Relaxed structures from a DFT study of the As vacancy at the As core of the Frank partial of vacancy type in GaAs (F-43m)

They can include metastable forms and reference structures, such as a clean host or a free molecule. Learned potentials proposed many of the starting structures, and made any amorphous part.

The defect in the dipole's cell (As307Ga308, net moment 1 μB), relaxed in r2SCAN:
615
Lattice="21.3215 -21.2769 -1.8854 20.0624 21.2769 1.9412 0 0 16.0337" pbc="T T T"
Ga 10.271 -3.602 -0.051
Ga 26.292 -11.057 0.042
As 26.292 -8.597 0.041
Ga 28.546 -7.643 0.019
Ga 7.863 -6.625 0.04
As 28.517 -5.231 0.027
Ga 24.012 -4.549 0.044
As 7.906 -4.154 0.028
Ga 30.558 -3.901 0.041
Ga 3.345 -2.958 0.027
As 24.106 -2.114 0.038
Ga 29.551 -1.713 0.035
Ga 26.372 -1.235 0.025
As 3.484 -0.477 0.037
As 37.702 -0.36 0.05
As 19.097 -18.342 0.089
Ga 21.484 -17.58 0.091
As 21.579 -15.117 0.073
Ga 23.939 -14.343 0.064
Ga 16.942 -14.094 0.076
As 23.968 -11.88 0.055
As 16.997 -11.627 0.068
Ga 19.345 -10.944 0.065
Ga 12.43 -10.389 0.075
As 19.377 -8.493 0.06
As 12.443 -7.93 0.083
Ga 21.701 -7.755 0.055
As 33.077 -7.509 0.056
Ga 14.805 -7.351 0.06
Ga 35.266 -6.286 0.066
As 21.709 -5.308 0.05
As 14.83 -4.908 0.063
Ga 17.186 -4.315 0.058
As 35.276 -3.753 0.059
Ga 37.63 -2.858 0.06
As 17.236 -1.895 0.073
Ga 19.556 -1.167 0.06
Ga 12.644 -0.554 0.062
As 12.606 1.806 0.877
Ga 9.62 7.315 1.921
As 9.597 9.842 1.935
Ga 27.468 -14.31 2.046
As 27.48 -11.807 2.049
Ga 29.711 -10.674 2.014
As 29.771 -8.202 2.033
Ga 25.155 -7.777 2.047
Ga 31.893 -6.812 2.048
As 25.154 -5.325 2.045
Ga 27.418 -4.407 2.032
As 31.89 -4.296 2.046
As 4.499 -3.83 2.031
Ga 6.886 -3.154 2.041
As 27.733 -1.973 2.032
Ga 23 -1.252 2.045
As 7.158 -0.645 2.038
As 34.061 -0.311 2.042
Ga 4.795 0.316 2.017
Ga 31.873 0.99 2.03
As 22.995 1.177 2.037
Ga 25.305 1.949 2.031
Ga 18.525 2.107 2.044
As 4.952 2.809 1.997
As 32.154 3.476 2.02
Ga 7.353 3.6 1.988
Ga 34.538 4.034 2.023
As 25.31 4.357 2.021
As 18.543 4.536 2.028
Ga 27.653 4.93 2.018
Ga 20.838 5.312 2.02
Ga 14.486 5.415 2.027
As 7.374 6.145 1.952
As 34.648 6.523 2.012
As 27.729 7.365 2.005
As 14.066 7.726 1.965
As 20.852 7.75 1.995
Ga 30.106 7.873 2.007
Ga 23.168 8.485 1.998
Ga 16.346 8.616 1.984
As 30.125 10.332 1.998
As 23.191 10.928 1.985
As 16.307 11.045 1.966
Ga 11.683 11.261 1.954
Ga 25.53 11.612 1.989
Ga 18.616 11.873 1.974
As 25.562 14.059 1.977
As 18.633 14.325 1.962
Ga 20.973 15.106 1.969
As 21.037 17.564 1.959
As 22.671 -18.407 2.099
Ga 17.931 -17.488 2.093
As 25.117 -15.15 2.071
As 18.058 -15.007 2.08
Ga 20.421 -14.276 2.079
As 20.477 -11.812 2.069
As 13.545 -11.325 2.068
Ga 22.816 -11.049 2.062
Ga 15.896 -10.702 2.07
As 22.842 -8.59 2.056
As 15.918 -8.247 2.066
Ga 18.269 -7.614 2.064
As 8.961 -7.549 2.051
Ga 11.31 -6.94 2.057
As 18.293 -5.176 2.061
As 11.319 -4.45 2.054
Ga 20.61 -4.452 2.056
Ga 13.715 -4.03 2.067
Ga 34.049 -2.947 2.052
As 20.69 -2.014 2.051
As 13.665 -1.606 2.074
Ga 16.07 -1.053 2.059
Ga 38.942 0.454 2.051
As 16.249 1.338 2.055
As 12.634 1.788 3.369
As 10.847 6.522 3.879
As 19.958 20.873 3.947
As 12.446 -7.919 4.037
Ga 28.528 -7.614 4.035
As 28.507 -5.211 4.042
Ga 30.557 -3.897 4.047
Ga 3.345 -2.953 4.027
As 17.24 -1.889 4.042
Ga 29.55 -1.711 4.018
Ga 19.559 -1.162 4.041
Ga 26.379 -1.243 4.048
As 3.49 -0.471 3.999
Ga 1.151 0.398 3.994
As 30.534 0.492 4.039
Ga 35.353 0.514 4.037
As 26.404 1.14 4.045
Ga 21.868 2.02 4.039
Ga 15.008 2.12 3.97
As 8.56 2.739 4.015
As 35.612 3.048 4.031
Ga 3.741 3.652 3.988
As 28.739 4.116 4.041
As 21.924 4.455 4.029
Ga 31.125 4.482 4.037
Ga 24.232 5.194 4.04
Ga 17.454 5.371 4.04
As 31.212 6.942 4.016
Ga 33.575 7.489 4.019
As 24.279 7.626 4.002
As 17.448 7.798 4
Ga 12.791 8.109 3.996
Ga 26.618 8.283 3.988
Ga 19.749 8.596 4.003
As 12.871 10.6 3.96
As 26.646 10.719 3.987
As 19.753 11.042 3.983
Ga 29.02 11.265 3.998
Ga 15.093 11.728 3.974
Ga 22.08 11.803 3.987
As 15.134 14.219 3.958
As 22.119 14.258 3.975
Ga 24.472 14.975 3.983
Ga 17.451 15.116 3.964
As 17.491 17.588 3.953
Ga 19.86 18.395 3.958
As 19.098 -18.342 4.101
Ga 21.485 -17.582 4.104
As 21.577 -15.118 4.087
Ga 23.936 -14.345 4.08
Ga 16.942 -14.099 4.082
As 23.963 -11.88 4.069
As 16.999 -11.631 4.072
Ga 26.282 -11.053 4.055
Ga 19.347 -10.946 4.073
Ga 12.437 -10.377 4.056
As 26.287 -8.593 4.054
As 19.38 -8.495 4.066
Ga 21.707 -7.757 4.062
As 33.072 -7.484 4.055
Ga 14.808 -7.345 4.071
Ga 7.862 -6.62 4.058
Ga 35.266 -6.273 4.067
As 21.715 -5.31 4.058
As 14.831 -4.9 4.071
Ga 24.02 -4.553 4.053
Ga 17.187 -4.309 4.062
As 7.904 -4.145 4.061
As 35.274 -3.744 4.056
Ga 37.629 -2.854 4.066
As 24.11 -2.118 4.052
Ga 12.648 -0.579 4.101
As 37.702 -0.356 4.054
Ga 8.278 0.19 4.132
As 19.565 1.27 4.07
As 15.167 4.512 4.106
Ga 10.269 -3.605 4.156
Ga 10.927 3.729 4.2
As 10.344 -1.176 4.799
Ga 28.616 1.825 4.798
Ga 9.567 7.379 5.793
As 7.344 6.187 5.938
As 9.574 9.901 5.885
Ga 11.675 11.294 5.938
Ga 29.706 -10.667 6.005
As 29.771 -8.194 6.034
As 4.471 -3.835 6.037
Ga 4.66 0.355 6.024
Ga 31.933 0.869 6.04
As 22.947 1.165 6.042
Ga 25.229 1.906 6.037
As 4.942 2.835 5.995
As 32.152 3.412 6.029
Ga 7.359 3.655 6.01
Ga 34.524 4.025 6.034
As 25.35 4.338 6.025
Ga 27.677 5.063 6.022
Ga 20.823 5.301 6.032
As 34.647 6.515 6.025
As 14.012 7.516 5.996
As 27.715 7.461 6.011
As 20.868 7.742 6.002
Ga 30.109 7.891 6.014
Ga 16.26 8.521 6.003
Ga 23.18 8.488 6.005
As 30.134 10.347 6.005
As 23.195 10.929 5.992
As 16.281 10.978 5.979
Ga 25.538 11.596 5.997
Ga 18.59 11.845 5.983
As 25.566 14.05 5.989
As 18.623 14.306 5.97
Ga 20.965 15.098 5.975
As 21.035 17.56 5.963
As 22.679 -18.404 6.113
Ga 17.929 -17.485 6.102
As 25.126 -15.146 6.089
As 18.057 -15.004 6.091
Ga 20.42 -14.274 6.09
Ga 27.479 -14.304 6.073
As 20.478 -11.81 6.08
As 27.48 -11.802 6.063
As 13.536 -11.305 6.074
Ga 22.816 -11.046 6.076
Ga 15.896 -10.715 6.074
As 22.844 -8.587 6.069
As 15.92 -8.267 6.064
Ga 25.158 -7.775 6.063
As 8.974 -7.561 6.057
Ga 18.267 -7.619 6.069
Ga 11.357 -7.069 6.067
Ga 31.889 -6.798 6.053
As 25.157 -5.323 6.06
As 18.289 -5.182 6.064
As 11.403 -4.636 6.065
Ga 20.606 -4.458 6.06
Ga 27.422 -4.407 6.058
As 31.887 -4.281 6.057
Ga 13.732 -3.963 6.062
Ga 6.837 -3.132 6.052
Ga 34.064 -2.958 6.061
As 20.661 -2.022 6.055
As 27.754 -1.974 6.052
As 13.835 -1.506 6.064
Ga 22.977 -1.263 6.051
Ga 16.194 -1.017 6.061
As 6.931 -0.591 6.058
As 34.123 -0.34 6.051
Ga 38.95 0.454 6.059
As 16.053 1.388 6.08
Ga 18.39 2.115 6.052
As 18.52 4.541 6.058
Ga 13.885 5.088 6.119
As 12.065 3.471 6.335
As 10.374 -1.164 7.329
Ga 28.616 1.826 7.272
As 10.668 6.904 7.878
As 14.835 -4.929 8.045
As 7.908 -4.155 8.035
Ga 10.268 -3.596 7.968
Ga 3.348 -2.949 8.042
Ga 26.376 -1.24 8.044
As 3.49 -0.466 8.05
Ga 8.327 0.243 7.951
Ga 1.151 0.401 8.031
As 30.532 0.493 8.039
As 26.404 1.143 8.033
As 19.566 1.263 8.032
Ga 21.867 2.016 8.045
As 8.587 2.852 8.025
As 35.612 3.046 8.039
Ga 3.755 3.656 8.002
As 28.739 4.122 8.009
As 21.931 4.451 8.031
Ga 31.126 4.483 8.017
Ga 24.236 5.192 8.01
As 31.211 6.944 8.017
Ga 33.571 7.503 8.022
As 24.278 7.623 8.014
As 17.461 7.783 7.995
Ga 12.81 8.2 7.97
Ga 26.617 8.279 8.033
Ga 19.753 8.59 7.998
As 12.866 10.66 7.953
As 26.643 10.713 8.012
As 19.753 11.036 7.987
Ga 29.014 11.258 8.008
Ga 15.101 11.752 7.972
Ga 22.078 11.8 7.993
As 15.136 14.238 7.962
As 22.113 14.254 7.982
Ga 24.463 14.971 7.986
Ga 17.455 15.125 7.97
As 17.496 17.598 7.959
Ga 19.869 18.403 7.965
As 19.984 20.881 7.955
As 19.097 -18.34 8.108
Ga 21.484 -17.577 8.111
As 21.581 -15.115 8.097
Ga 23.942 -14.34 8.095
Ga 16.943 -14.093 8.093
As 23.969 -11.877 8.082
As 16.998 -11.625 8.084
Ga 26.292 -11.05 8.076
Ga 19.346 -10.943 8.082
Ga 12.429 -10.39 8.089
As 26.295 -8.592 8.07
As 19.378 -8.492 8.075
As 12.443 -7.932 8.096
Ga 21.704 -7.754 8.072
Ga 28.55 -7.642 8.065
As 33.066 -7.464 8.066
Ga 14.809 -7.366 8.059
Ga 7.862 -6.627 8.053
Ga 35.267 -6.268 8.079
As 21.711 -5.308 8.067
As 28.519 -5.23 8.063
Ga 24.016 -4.55 8.063
Ga 17.186 -4.317 8.067
Ga 30.559 -3.9 8.069
As 35.275 -3.74 8.074
Ga 37.631 -2.853 8.076
As 24.107 -2.115 8.055
As 17.24 -1.897 8.079
Ga 29.552 -1.713 8.057
Ga 19.558 -1.168 8.069
Ga 12.714 -0.611 8.065
As 37.702 -0.356 8.066
Ga 35.353 0.513 8.063
Ga 10.736 4.415 8.146
As 15.144 4.501 8.111
Ga 17.405 5.355 8.071
Ga 14.984 2.099 8.198
As 12.627 1.715 8.794
Ga 9.469 7.558 9.866
As 9.531 10.014 9.936
Ga 11.679 11.325 9.949
As 4.499 -3.831 10.044
Ga 6.886 -3.158 10.039
As 7.162 -0.647 10.019
Ga 4.801 0.321 10.03
Ga 31.872 0.99 10.048
Ga 25.302 1.948 10.046
As 4.957 2.82 10.02
As 32.154 3.476 10.037
Ga 7.362 3.611 10.015
Ga 34.537 4.034 10.04
As 25.311 4.356 10.033
As 18.558 4.524 10.045
Ga 27.654 4.929 10.033
Ga 20.843 5.307 10.035
As 7.352 6.18 9.976
As 34.649 6.524 10.028
As 27.728 7.363 10.021
As 14.097 7.656 9.954
As 20.857 7.746 10.013
Ga 30.106 7.87 10.023
Ga 23.17 8.484 10.015
Ga 16.339 8.589 9.987
As 30.125 10.329 10.013
As 23.191 10.928 10.001
As 16.307 11.028 9.977
Ga 25.53 11.611 10.005
Ga 18.612 11.869 9.987
As 25.562 14.059 9.992
As 18.634 14.324 9.977
Ga 20.974 15.108 9.984
As 21.039 17.567 9.975
As 22.671 -18.407 10.118
Ga 17.929 -17.487 10.111
As 25.129 -15.153 10.102
As 18.057 -15.005 10.099
Ga 20.42 -14.274 10.1
Ga 27.485 -14.31 10.095
As 20.476 -11.81 10.089
As 27.483 -11.81 10.088
As 13.544 -11.325 10.083
Ga 22.815 -11.046 10.086
Ga 15.895 -10.7 10.086
Ga 29.718 -10.69 10.107
As 22.841 -8.587 10.078
As 15.915 -8.245 10.08
As 29.778 -8.213 10.089
Ga 25.155 -7.775 10.074
As 8.956 -7.559 10.063
Ga 18.265 -7.614 10.078
Ga 11.304 -6.95 10.071
Ga 31.894 -6.811 10.083
As 25.154 -5.323 10.068
As 18.289 -5.176 10.075
As 11.317 -4.466 10.069
Ga 20.606 -4.451 10.07
Ga 27.42 -4.41 10.066
As 31.891 -4.296 10.074
Ga 13.729 -4.111 10.065
Ga 34.049 -2.945 10.073
As 20.686 -2.014 10.066
As 27.734 -1.975 10.061
As 13.708 -1.72 10.058
Ga 22.996 -1.252 10.06
Ga 16.084 -1.077 10.077
As 34.061 -0.31 10.059
Ga 38.942 0.456 10.067
As 22.992 1.177 10.052
As 16.266 1.312 10.088
Ga 18.531 2.094 10.063
Ga 14.013 5.264 10.119
As 11.589 4.763 10.517
As 12.738 1.505 11.287
As 10.855 6.848 11.733
Ga 12.887 8.272 11.931
Ga 3.343 -2.96 12.04
Ga 29.551 -1.714 12.044
As 3.485 -0.478 12.006
Ga 1.149 0.397 12.008
Ga 15.02 2.124 12
As 8.535 2.602 12.032
As 35.611 3.048 12.049
Ga 3.744 3.648 12.013
As 21.935 4.451 12.041
Ga 17.45 5.356 12.038
As 31.211 6.942 12.033
Ga 33.574 7.489 12.035
As 24.278 7.624 12.02
As 17.448 7.786 12.006
Ga 26.616 8.28 12.005
Ga 19.744 8.591 12.016
As 12.887 10.704 11.958
As 26.643 10.715 12.003
As 19.751 11.038 11.997
Ga 29.017 11.258 12.013
Ga 15.124 11.768 11.979
Ga 22.077 11.801 12.002
As 15.144 14.245 11.97
As 22.118 14.257 11.99
Ga 24.471 14.974 11.998
Ga 17.46 15.128 11.978
As 17.496 17.597 11.968
Ga 19.863 18.4 11.974
As 19.958 20.877 11.961
As 19.098 -18.343 12.118
Ga 21.484 -17.584 12.122
As 21.579 -15.12 12.105
Ga 23.939 -14.348 12.103
Ga 16.939 -14.096 12.1
As 23.964 -11.882 12.091
As 16.994 -11.627 12.091
Ga 26.285 -11.055 12.088
Ga 19.342 -10.944 12.091
Ga 12.435 -10.381 12.072
As 26.289 -8.595 12.08
As 19.374 -8.492 12.084
As 12.444 -7.925 12.053
Ga 21.7 -7.754 12.08
Ga 28.537 -7.629 12.086
As 33.078 -7.5 12.082
Ga 14.808 -7.354 12.097
Ga 7.857 -6.632 12.068
Ga 35.269 -6.277 12.087
As 21.707 -5.307 12.076
As 28.513 -5.222 12.076
As 14.831 -4.916 12.101
Ga 24.012 -4.549 12.071
Ga 17.185 -4.32 12.083
As 7.896 -4.161 12.065
Ga 30.559 -3.902 12.078
As 35.276 -3.746 12.074
Ga 37.631 -2.854 12.084
As 24.103 -2.114 12.069
As 17.242 -1.902 12.068
Ga 19.559 -1.167 12.063
Ga 26.371 -1.239 12.065
Ga 12.697 -0.767 12.101
As 37.702 -0.356 12.07
Ga 8.229 0.105 12.145
As 30.534 0.49 12.056
Ga 35.352 0.513 12.056
As 26.401 1.143 12.061
As 19.568 1.264 12.093
Ga 21.869 2.017 12.059
Ga 11.001 3.068 12.141
As 28.738 4.116 12.058
As 15.193 4.512 12.071
Ga 31.124 4.482 12.054
Ga 24.239 5.193 12.054
Ga 10.262 -3.63 12.177
As 10.343 -1.207 12.81
Ga 28.616 1.824 12.814
As 9.645 9.762 13.92
Ga 29.767 -10.773 14.049
Ga 4.644 0.33 14.036
As 4.947 2.808 14.01
As 32.151 3.412 14.046
Ga 7.382 3.571 14.032
As 25.349 4.339 14.044
As 18.548 4.533 14.046
Ga 13.853 5.103 14.001
Ga 27.678 5.062 14.041
Ga 20.842 5.299 14.045
As 7.386 6.109 13.962
As 34.645 6.516 14.042
Ga 9.673 7.166 13.979
As 13.998 7.541 13.962
As 27.713 7.46 14.029
As 20.862 7.74 14.019
Ga 30.108 7.89 14.031
Ga 16.254 8.523 13.996
Ga 23.175 8.485 14.022
As 30.131 10.345 14.022
As 23.191 10.926 14.008
As 16.282 10.982 13.988
Ga 11.686 11.271 13.975
Ga 25.534 11.59 14.013
Ga 18.59 11.846 13.997
As 25.56 14.043 14.005
As 18.623 14.307 13.985
Ga 20.965 15.097 13.99
As 21.034 17.558 13.978
As 22.679 -18.41 14.127
Ga 17.928 -17.486 14.118
As 25.141 -15.158 14.101
As 18.054 -15.005 14.106
Ga 20.416 -14.275 14.105
Ga 27.509 -14.335 14.091
As 20.473 -11.81 14.095
As 27.5 -11.832 14.076
As 13.534 -11.304 14.092
Ga 22.81 -11.045 14.09
Ga 15.892 -10.712 14.097
As 22.837 -8.586 14.084
As 15.915 -8.262 14.095
As 29.797 -8.271 14.06
Ga 25.15 -7.772 14.078
As 8.97 -7.562 14.075
Ga 18.263 -7.619 14.09
Ga 11.355 -7.079 14.085
Ga 31.896 -6.83 14.084
As 25.152 -5.32 14.075
As 18.285 -5.184 14.088
As 11.404 -4.65 14.085
Ga 20.601 -4.457 14.081
Ga 27.414 -4.396 14.071
As 31.895 -4.306 14.078
Ga 13.733 -3.978 14.104
As 4.455 -3.856 14.053
Ga 6.82 -3.18 14.064
Ga 34.066 -2.968 14.081
As 20.658 -2.022 14.078
As 27.748 -1.966 14.066
As 13.832 -1.523 14.132
Ga 22.973 -1.262 14.071
Ga 16.193 -1.029 14.085
As 6.892 -0.664 14.066
As 34.122 -0.345 14.068
Ga 38.949 0.451 14.076
Ga 31.934 0.869 14.057
As 22.948 1.166 14.063
As 16.049 1.374 14.105
Ga 25.229 1.909 14.055
Ga 18.39 2.108 14.076
Ga 34.523 4.025 14.051
As 12.18 3.346 14.188
As 10.343 -1.172 15.339
Ga 28.617 1.826 15.288
Ga 8.251 0.171 15.965
Ga 1.149 0.395 16.049
As 26.404 1.147 16.05
As 8.553 2.698 16.045
Ga 3.758 3.643 16.014
As 28.738 4.122 16.028
As 15.176 4.517 15.992
Ga 31.126 4.484 16.034
Ga 24.237 5.192 16.032
Ga 17.46 5.37 16.045
As 10.889 6.563 16.017
As 31.21 6.944 16.034
Ga 33.57 7.504 16.04
As 24.276 7.623 16.031
As 17.443 7.796 16.008
Ga 12.796 8.161 15.958
Ga 26.615 8.278 16.05
Ga 19.744 8.592 16.014
As 12.879 10.632 15.981
As 26.64 10.712 16.029
As 19.748 11.036 16.004
Ga 29.011 11.258 16.025
Ga 15.101 11.748 15.985
Ga 22.074 11.794 16.01
As 15.139 14.235 15.979
As 22.105 14.246 15.999
Ga 24.453 14.956 16.002
Ga 17.456 15.124 15.986
As 17.497 17.596 15.976
Ga 19.869 18.401 15.982
As 19.983 20.878 15.97
As 30.532 0.493 16.055
Ga 35.353 0.511 16.079
As 19.567 1.265 16.055
Ga 21.87 2.018 16.066
As 35.611 3.045 16.055
As 21.932 4.452 16.053
Ga 14.963 2.13 16.201
Ga 10.909 3.795 16.207
